- K4LiGaF8 (potassium lithium gallium fluoride) (space group C2/m): PBE+D4 (remark: doubtful) hole conductivity effective mass (directional harmonic mean) 5.956 m_0
- In2GaAl3P2N4 (space group P1), (001) plane strained biaxially by +1.2%: PBE (remark: doubtful) hole conductivity effective mass (directional harmonic mean) 0.393 m_0
- MgZnHf2O6 (magnesium zinc hafnium oxide) (space group Pmc21): LDA hole conductivity effective mass (directional harmonic mean) 1.028 m_0
- Ge4SnSiN8 (space group R3m), (0001) plane strained biaxially by +0.5%: revPBE hole conductivity effective mass (directional harmonic mean) 0.751 m_0, energy relative to the unstrained structure 0.840 meV per atom, average in-plane stress (tensile positive) 2.511 GPa
- GeSi2N4 (space group Pm), under uniaxial strain of -1% in the [001] direction: PBE hole conductivity effective mass (directional harmonic mean) 1.155 m_0, energy relative to the unstrained structure 0.970 meV per atom, uniaxial stress (tension positive) -2.615 GPa
- wolframite-type NiWO4: PBEsol+U (remark: doubtful) hole conductivity effective mass (directional harmonic mean) 1.648 m_0
- WSe2, sheet: WC hole conductivity effective mass (directional harmonic mean) 0.420 m_0
- Mg4Zn3O7 (magnesium zinc oxide) (space group R-3m), (0001) plane strained biaxially by +1.2%: PBE hole conductivity effective mass (directional harmonic mean) 1.352 m_0, energy relative to the unstrained structure 2.935 meV per atom, average in-plane stress (tensile positive) 3.901 GPa